Simulation summary

formula & system & method & remark & result \\
\hline
Mo(CH2CHCHCH2)3* → Mo(CH2CHCHCH2)2* + CH2CHCHCH2* on Mo(110) & - & optB88-vdW//rev-vdW-DF2 & this method puts whole depositions too far uphill & reaction energy at infinite separation of the adsorbed species -0.93 eV \\
CH3C(ads) → CH3(ads) + C(ads) on Si-terminated NiSi2(111) & - & optB88-vdW//rev-vdW-DF2 & not checked against measurements & reaction energy at infinite separation of the adsorbed species 0.33 eV \\
decomposition of surface-bound O3 to surface-bound O2 and O on Ru(0001) already carrying 9.8 O adatoms per nm² & A = 1.02 nm² & rev-vdW-DF2 & not checked against measurements; an adsorbed state may be short-lived; it may split as it lands & reaction energy at infinite separation of the adsorbed species -2.14 eV \\
amorphous SiO2 network & reaction Si-O + HCl → Si-Cl + H-O of one molecule with one Si-O bond, site selected as typical, Si–O distance 1.62 Å, first shell of 4 O for the attacked Si and 2 Si for the leaving O, Si–O–Si = 142° & r²SCAN+rVV10 & this method missed its lab check on reaction energies; a learned potential made the glass & reaction energy ΔE referenced to the isolated molecule and the bare glass, negative if favorable 1.19 eV \\
reaction Al(CH3CH(CH2)CH3)I2* → AlI2* + CH3CH(CH2)CH3* on Al-terminated θ-CuAl2(001) & - & RPBE//rev-vdW-DF2 & this method puts whole depositions too far uphill & reaction energy at infinite separation of the adsorbed species 0.08 eV \\
pristine Cu(111) & reaction Et2S → C4H9S* + H* (by C-H scission; Et2S = diethyl sulfide), supercell area of 0.88 nm² & r²SCAN+rVV10 & not checked against measurements & energy of the adsorbed products relative to the separated reactants, with surface annealing -0.70 eV \\
bond scission of adsorbed WH2 that gives WH* and H* on tungsten (110) & - & optB88-vdW//rev-vdW-DF2 & this method puts whole depositions too far uphill & reaction energy at infinite separation of the adsorbed species 0.29 eV \\
model Ru native oxide: disordered RuO2 overlayer on Ru(0001), 3.8 OH per nm² & reaction O-H* + SiMe2(NMe2)2 → O-SiMe2(NMe2)* + HNMe2 (SiMe2(NMe2)2 = bis(dimethylamino)dimethylsilane), supercell area of 1.57 nm² & optB88-vdW//r²SCAN+rVV10 & not checked against measurements; its electronic state is in doubt; one patch of a glass that a learned potential made & reaction energy including product desorption, relative to the separated reactants -1.39 eV \\
amorphous HfO2 surface bearing 6.7 OH groups per nm² & reaction O-H* + Hf(MeCp)2Me(OMe) → O-Hf(MeCp)2(OMe)* + CH4 (Hf(MeCp)2Me(OMe) = methoxo(methyl)bis(methylcyclopentadienyl)hafnium) at a full inhibitor layer of acetylacetone (enol) (bound by Hacac + OH* → C5H7O2* + H2O; 3.3 per nm²), less one molecule per cell,, supercell area of 1.19 nm² & ωB97M-V//r²SCAN+rVV10 & not checked against measurements; one patch of a glass that a learned potential made & energy of the adsorbed products relative to the separated reactants -1.04 eV \\
the reaction SiClF* → SiCl* + F* on Si-terminated Mo3Si(110) & - & optB88-vdW//rev-vdW-DF2 & not checked against measurements & reaction energy at infinite separation of the adsorbed species 0.17 eV \\
reaction Al(N(CH3)2)2* + TiCpCl3* → Al(N(CH3)2)2Cl* + TiCpCl2* on Al-terminated Al3Ti(110) & - & RPBE//rev-vdW-DF2 & this method puts whole depositions too far uphill & reaction energy at infinite separation of the adsorbed species -0.59 eV \\
the reaction CCN* → CN* + C* on Ir(111) & - & r²SCAN+rVV10//rev-vdW-DF2 & not checked against measurements & reaction energy at infinite separation of the adsorbed species -0.10 eV \\
dissociation of adsorbed CHOH into adsorbed COH and an adsorbed H atom on Ni-terminated δ-Ni2Si(100) (axes b < a < c) & - & optB88-vdW//rev-vdW-DF2 & not checked against measurements & reaction energy at infinite separation of the adsorbed species 0.46 eV \\
the reaction Rh(C2H4)2(Cp)* + O* → Rh(cyclo[CCHCHCHCH])(C2H4)2* + OH* on Rh(111) & - & rev-vdW-DF2 & this method puts whole depositions too far uphill & reaction energy at infinite separation of the adsorbed species -1.45 eV \\
otherwise H-covered Ge(001)-2×1 & reaction Cl* + H* → HCl(g) (recombinative desorption) at the two atoms of one dimer (Ge-Cl and Si-H), 2.56 nm² cell & HSE06-D3(BJ)//r²SCAN+rVV10 with a ωB97M-V cluster correction & not checked against measurements & ΔE to the non-interacting products (reaction energy) 2.50 eV; ΔEr to the adsorbed product state, prior to desorption 2.31 eV; ΔE_des of the gaseous product 0.19 eV \\
loss of one Cl atom from adsorbed SiCl3CH3 to the Co/Si-terminated CoSi(100) surface, leaving SiCl2CH3* and Cl* & - & optB88-vdW//rev-vdW-DF2 & not checked against measurements; an adsorbed state has a lower form, perhaps behind a barrier & reaction energy at infinite separation of the adsorbed species -0.89 eV \\
BN* → B* + N* on Si-terminated TaSi2(10-12) & - & rev-vdW-DF2 & not checked against measurements; the surface itself rearranges & reaction energy at infinite separation of the adsorbed species -0.15 eV \\
surface step Al(CH3)3F* + RuF4* → Al(CH3)2F* + Ru(CH3)F4* on the aluminum-terminated (100) face of RuAl & - & rev-vdW-DF2 & this method puts whole depositions too far uphill & reaction energy at infinite separation of the adsorbed species 0.10 eV \\
hydrogenated amorphous silicon nitride (SiN:H) with 20% H (modelled as Si44N62H26) & reaction Si-H + HBr → Si-Br + H2 of one molecule with one Si-H bond, at one 1.47 Å bond picked as typical, with the attacked Si bonded to 1 H and 3 N, and the leaving H to 1 Si & PBE0-D3(BJ) on r²SCAN+rVV10 geometries & the same calculation in r2SCAN+rVV10 missed its lab check on reaction energies; the glass is a bond-switching model & reaction energy (relative to the gas-phase molecule and pristine glass, by-product in the gas phase, negative if exothermic) 0.19 eV \\
cyclo[C(CH2)CHCHCHCH]* → cyclo[C(CH2)CCHCHCH]* + H* on Si-terminated PtSi(011) (b < a < c) & - & r²SCAN+rVV10//rev-vdW-DF2 & not checked against measurements & reaction energy at infinite separation of the adsorbed species 0.41 eV \\
Al(C2H5)F(ads) → AlF(ads) + C2H5(ads) on mixed-terminated (Al/Ir) IrAl(110) & - & optB88-vdW//rev-vdW-DF2 & this method puts whole depositions too far uphill & reaction energy at infinite separation of the adsorbed species 0.07 eV \\
reaction Ti(CH3CH(CH3)O)* + H* → Ti* + CH3CH(CH3)OH* on Si-terminated C49-TiSi2(021) (axes a < c < b) & - & rev-vdW-DF2 & this method puts whole depositions too far uphill & reaction energy at infinite separation of the adsorbed species 1.91 eV \\
reaction Ni(CH2CHCH2)(Cp)* → Ni(cyclo[CCHCHCHCH])(CH2CHCH2)* + H* on Al/Ni-terminated NiAl(110) & - & r²SCAN+rVV10//rev-vdW-DF2 & this method puts whole depositions too far uphill & reaction energy at infinite separation of the adsorbed species -1.05 eV \\
the reaction MoH(NH3)Cp2* → MoH(NH2)Cp2* + H* on Mo/N-terminated β-Mo2N(001) & - & r²SCAN+rVV10//rev-vdW-DF2 & this method puts whole depositions too far uphill & reaction energy at infinite separation of the adsorbed species -0.70 eV \\